First-principles data

Q: What does r2SCAN+rVV10 give for SrPtZn [P-6m2]?
A: The DOS within ~0.2 eV of EF is 0.342 states/eV per atom and the ⟨vF⟩ is 7.458 10⁵ m/s.